| Formula | Symmetry | Method | Result |
|---|---|---|---|
| orthorhombic AlMoNiW5 | Pmm2, orthorhombic | HSE06 hybrid DFT | N(E) within ~0.4 eV of EF 0.454 states/eV per atom; G_Hill 151.8 GPa; Hill Young's modulus EH 386.9 GPa; Γ-point frequency of the computational cell's topmost phonon branch 358.6 1/cm; mixing energy relative to W5MoAl2 and W5MoNi2 in the P-4m2 structure -6.968 meV per atom; Poisson's ratio (Hill) 0.274 |
| tetragonal IrPdRh6 | P4/mmm, tetragonal | HSE06 hybrid DFT | N(E) within ~0.4 eV of EF 0.882 states/eV per atom |